First-principles data

zinc tin arsenide ZnSnAs2 [R3m]
functional: r²SCAN+rVV10
elastic constant (C11): 120 GPa
elastic constant (C12): 44.4 GPa
elastic constant (C13): 29.3 GPa
elastic constant (C33): 113 GPa
elastic constant (C44): 27.0 GPa
elastic constant (C14): -9.4 GPa

half-Heusler PbNiTi
functional: r²SCAN+SOC
valence split off energy: 0.058 eV
valence spin splitting: 0.00 meV
conduction spin splitting: 24 meV
conduction spin splitting coefficient α: 0.41 eV Å

C7H2Br2FN [P2_1/c]
functional: r²SCAN+rVV10
calculated band gap: 3.40 eV

C7H6ClN5Zn [P21/c]
functional: r²SCAN+rVV10
energy above hull: 231 meV/atom
cohesive energy: 4.84 eV/atom
density: 1.86 g/cm³

lanthanum gold silicide LaAuSi [I-4m2]
functional: r²SCAN
volume: 23.5 Å³ per atom

gadolinium iron boride GdFeB4 [Pbam]
functional: r²SCAN
formation energy: -0.54 eV per atom

CuCd(AsO4)(OH) [Pnma]
functional: r²SCAN+U
energy above hull: 0.0 meV/atom
density: 5.58 g/cm³

C9H11Cl3N2O3 [P-1]
functional: r²SCAN+rVV10
energy above hull: 299 meV/atom
cohesive energy: 4.51 eV/atom
density: 1.65 g/cm³

CuSe2Br [P2_1/c]
functional: r²SCAN+rVV10
quadrupole coupling size (Br): 105 MHz
highest NQR line (Br): 57.6 MHz

Y-Ag-Ga compound Y6AgGa5 [Cmmm]
functional: r²SCAN
volume: 23.0 Å³ per atom

Ba-Ag-Sn compound Ba2AgSn3 [Fmmm]
functional: r²SCAN
interband ε2 (0.5 eV): 21
interband ε2 (0.75 eV): 18
interband ε2 (1 eV): 18
interband ε2 (1.25 eV): 13
interband ε2 (1.5 eV): 19
interband ε2 (2 eV): 19

Al2CdSeS3 [P1]
functional: r²SCAN shifted to the HSE06 gap
refractive index at 589 nm (at 19° from c): 2.29
refractive index at 589 nm (at 35° from a): 2.30
refractive index at 589 nm (at 32° from b): 2.32